Task: estimate the DFT (PBEsol) result for the (001) surface of rock-salt ScN [Fm-3m] (13.5 Å film).
Answer: surface energy 1.5 J/m2

Task: estimate the WC result for the (11-20) wurtzite AlAs surface (t_film = 12.0 Å) (remark: doubtful: it includes the strain energy of another functional's geometry).
Answer: surface energy 0.8 J/m2